Calculations on the reaction [C6H13S]* + Mo(CO)6 → [C6H13S]Mo(CO)5* + CO at a full inhibitor layer of hexanethiol (bound by HexSH + OH* → C6H13S* + H2O; 4.5 per nm²), less one molecule per cell, on a-Al₂O₃ with an OH site density of 7.2 sites/nm² (1.11 nm² supercell, gas pressure 10 Pa) with transition-state theory on ωB97M-V//r²SCAN+rVV10 (remark: not checked against measurements; one patch of a glass that a learned potential made; the slab has a lower form; with estimated vibrations) yield an Arrhenius parameter Ea for the rate constant from the adsorbed state at 250 °C of 2.27 eV, a log10(k/s⁻¹) from the adsorbed state at 250 °C of -9.6, a decadic logarithm of the reverse reaction rate constant, k in s⁻¹, at 250 °C of 2.7 and a log10 of the fraction of impinging molecules that react at 250 °C of -21.5.
Calculations on the electron-induced heterolytic cleavage SiH₂Br → SiHBr⁺ + H⁻ in the gas phase with PBE0-D3(BJ)//ωB97X-D3(BJ) (remark: not checked against measurements) yield a thermochemical threshold at 0 K of 10.85 eV.
With PBEsol on r²SCAN+rVV10 geometries, we obtain for anatase TiO2 with 2 Ga for Ti and 1 Mo for Ti in 8 formula units (lowest arrangement found, stress-free, space group Cm, the ideal anatase cell's axes a ≤ b) (remark: not checked against measurements) an average Born effective charge of Ti along the a axis of 6.27 e, an avg. Ti Born effective charge (BEC, bb component) of 6.11 e, an average Born effective charge of Ti along the c axis of 5.39 e, an average Born effective charge of Ga along the a axis of 4.20 e, an avg. Ga Born effective charge (BEC, bb component) of 4.32 e and an average Born effective charge of Ga along the c axis of 3.76 e.
With optB88-vdW//rev-vdW-DF2, we obtain for the reaction SiBr4* → SiBr3* + Br* on Si-terminated hexagonal MoSi2(10-11) (remark: the same calculation in rev-vdW-DF2 missed its lab check; the surface itself rearranges) an ETS − EIS, with the adsorbed reactant as initial state of 0.55 eV and a TS energy vs. gas-phase reactant of -0.11 eV.
Calculations on isolated Hf atom on substrate-free single-layer h-BN with a 21.8° misorientation tilt boundary of pentagons and heptagons having homonuclear B-B bonds with HSE06+rVV10 on r²SCAN+rVV10 geometries (remark: not checked against measurements; an electronic state is unsure; from below, a trap on the path costs more to leave) yield a penetration barrier from above, relative to the landing site of 2.73 eV and a through-layer migration barrier for an atom landing on the lower face, relative to its landing site of 2.60 eV.
Calculations on BOC(CH₃)(CHC(CH₃)(O))_ad → acac_ad + B_ad on ruthenium (101̄5) (acac: acetylacetonate) with r²SCAN+rVV10//rev-vdW-DF2 (remark: the same calculation in rev-vdW-DF2 missed its lab check) yield an ETS − EIS, with the adsorbed reactant as initial state of 0.81 eV.
With rev-vdW-DF2, we obtain for CH3NC(CH3)(O)NCH3 adsorbed on Rh(111) a Bader charge on the adsorbate (net) of -0.80 e, a ΔWF on adsorption, 1.01 nm² per adsorbate of -1.19 eV and a highest harmonic wavenumber of the adsorbate of 3056 cm-1.
With optB88-vdW//r²SCAN+rVV10, we obtain for MoCl5 adsorbed on Si(100) (2×1) reconstructed surface with every dimer atom capped by one H (lateral cell area: 1.18 nm²) (remark: not checked against measurements) a molecular E_ads, negative for exothermic adsorption of -0.89 eV.
Calculations on orthorhombic ZrVP (zirconium vanadium phosphide) (Pnma, no. 62) (r²SCAN geometry, b < a < c setting) with r²SCAN + Boltzmann transport with a constant mean free path (remark: this method missed its lab check; the mean Hall coefficient's sign depends on the scattering that is assumed; the bands' parts of the mean Hall coefficient nearly cancel, so unequal scattering could change even its sign) yield a normal Hall coefficient at 295 K (low field along a, negative for n-type conduction) of 2.85 ×10⁻¹⁰ m³/C, an ordinary low-field Hall coefficient RH for B ∥ b at 295 K (negative for electrons) of 2.50 ×10⁻¹⁰ m³/C, a low-field ordinary Hall coefficient RH at 295 K for B ∥ c of -5.08 ×10⁻¹⁰ m³/C and a low-field ordinary Hall constant at 295 K, averaged over field directions (positive if hole-like) of 0.089 ×10⁻¹⁰ m³/C.
Calculations on the aqueous equilibrium [MoO2(OH)2(H2O)] + C6H5NO2 ⇌ [MoO2(C6H4NO2)(OH)(H2O)] + H2O (ligand, in any protonation state: picolinate) with ωB97M-V/SMD//B3LYP-D4 with 12 explicit outer waters (remark: not checked against measurements, and ωB97M-V/SMD's mean absolute error on binding constants is 1.8 log units; a structure keeps a stray imaginary mode) yield a log10 equilibrium constant (25 °C) of 6.9 and a ΔrG° at 25 °C of -39.1 kJ/mol.
Calculations on the 180° polarization domain wall on (112̄0) in wurtzite-structure Zn₀.₅₀₀Mg₀.₅₀₀O (a-plane (armchair) inversion domain boundary, one random occupation of 240 lattice sites) with r²SCAN on r²SCAN+rVV10 geometries (remark: not checked against measurements) yield a domain wall energy of 171 mJ/m² and a mean domain-wall motion barrier (rigid planar wall, one step) of 121 mJ/m².
Calculations on gaseous SiF2(NCO) (name: difluoro(isocyanato)silicon) with binary-encounter-Bethe (BEB) theory on Hartree-Fock orbitals with an ωB97M-V threshold (remark: not checked against measurements) yield an electron-impact total ionization cross section (TICS) at 10 eV of 0.0242 Å², an electron-impact total ionization cross section (TICS) at 12 eV of 0.169 Å², an electron-impact total ionization cross section (TICS) at 15 eV of 0.516 Å², an electron-impact total ionization cross section (TICS) at 20 eV of 1.40 Å², an electron-impact total ionization cross section (TICS) at 30 eV of 3.86 Å² and an electron-impact total ionization cross section (TICS) at 50 eV of 6.49 Å².